First-principles data

NiAs-type NbS in P63/mmc, (10-10) surface, 11.3 Å film by LDA => density of states N(E) averaged over approximately EF ± 0.2 eV 0.674 states/eV per atom
CuRhTi (110) in I4mm, 11.1 Å film by r2SCAN+SOC => density of states N(E) averaged over approximately EF ± 0.2 eV 0.689 states/eV per atom
YMg3Ca2 in P4/mmm by r2SCAN+D3(BJ) => density of states N(E) averaged over approximately EF ± 0.2 eV 0.918 states/eV per atom
Fe2Yb (10-10) in P6_3/mmc, 4.3 Å film by r2SCAN (remark: 4f moments left out) => density of states N(E) averaged over approximately EF ± 0.2 eV 0.629 states/eV per atom, spin polarisation in the vicinity of the Fermi level -53.82 %, maximum site-projected spin moment 2.810 Bohr magnetons
KNi2Sb2P2 in Immm, (100) surface, 12.6 Å film by LDA => density of states N(E) averaged over approximately EF ± 0.2 eV 0.530 states/eV per atom
Ta2NbW3 in Cmmm, (010) surface, 6.8 Å film by r2SCAN => density of states N(E) averaged over approximately EF ± 0.2 eV 0.927 states/eV per atom
Y3Rh2Sn, (101) film, about 10 Å thick (on the ordered crystal's own axes), with Pt for the outermost Rh by r2SCAN => density of states N(E) averaged over approximately EF ± 0.2 eV 0.632 states/eV per atom
SnZrS2Te2 in Pm, ultrathin sheet, 3 layers by SOGGA => density of states N(E) averaged over approximately EF ± 0.2 eV 0.259 states/eV per atom
In2PtSc (100) in I4/mmm, 11.2 Å film by LDA => density of states N(E) averaged over approximately EF ± 0.2 eV 0.589 states/eV per atom
MoTa7 in I4/mmm by OFR2 => density of states N(E) averaged over approximately EF ± 0.2 eV 1.218 states/eV per atom
BaIrIn2 in R3m, (11-20) surface, 4.7 Å film by LDA => density of states N(E) averaged over approximately EF ± 0.2 eV 0.773 states/eV per atom
AuZn in P213 by PBEsol (remark: doubtful) => density of states N(E) averaged over approximately EF ± 0.2 eV 0.249 states/eV per atom